Simulation summary

At the r²SCAN+rVV10 with HSE06 band edges level, F-43m ZnTe(100) on I-42m Cu2CdGeTe4(001) shows a VBO (ZnTe − Cu2CdGeTe4) of 0.19 eV and a CBO (ZnTe − Cu2CdGeTe4) of 1.70 eV. According to r²SCAN+rVV10 with HSE06 band edges, the RbDyO2 (0001)/InGaSb2 (112) [zincblende (110)] heterojunction (remark: 4f levels left out) has a VBO (RbDyO2 − InGaSb2) of -0.42 eV and a CBO (RbDyO2 − InGaSb2) of 4.50 eV. According to r²SCAN+rVV10 with HSE06 band edges, the La2SiO5 (100)/PbTi3O7 (101) heterojunction has a VBO (La2SiO5 − PbTi3O7) of -0.35 eV and a CBO (La2SiO5 − PbTi3O7) of 2.60 eV. At the r²SCAN+rVV10 with HSE06 band edges level, P63/mmc MoTe2(0001) on C2/m MgV2O6(201) shows a VBO (MoTe2 − MgV2O6) of 3.17 eV and a CBO (MoTe2 − MgV2O6) of 0.40 eV. According to r²SCAN+rVV10 with dielectric-dependent hybrid r²SCAN band edges, the MgGeAs2 (110)/GaAs (110) heterojunction (remark: not checked against measurements) has a VBO (MgGeAs2 − GaAs) of -0.34 eV and a CBO (MgGeAs2 − GaAs) of -0.01 eV. According to HSE06, the AgInSe2 (103)/AgAlSe2 (103) heterojunction (remark: not checked against measurements) has a VBO (AgInSe2 − AgAlSe2) of 0.30 eV and a CBO (AgInSe2 − AgAlSe2) of -1.13 eV. At the r²SCAN+rVV10 with HSE06 band edges level, the As2Te3 (001)/cubic ZnS (100) heterojunction shows a VBO (As2Te3 − ZnS) of 0.71 eV and a CBO (As2Te3 − ZnS) of -2.03 eV. According to r²SCAN+rVV10 with HSE06 band edges, the CsAuCl3 (001)/BaSb2O6 (10-12) heterojunction has a VBO (CsAuCl3 − BaSb2O6) of 2.52 eV and a CBO (CsAuCl3 − BaSb2O6) of -1.50 eV.